First-principles data

When SrTa2O6 in P-31m, #162 (in the BaTa2O6 lattice) is calculated with HSE06, the calculated energy band gap is 5.5 eV. As measured, unstrained SrTa2O6 (orthorhombic, Pnma) has a band gap of 4.4 eV.
When tetragonal perovskite PbTiO3 (uniaxial strain ε = -2.4% along [100]) is calculated with PBEsol, the E_strain is 2.327 meV/atom and the uniaxial stress σ (positive in tension) is -2.445 GPa.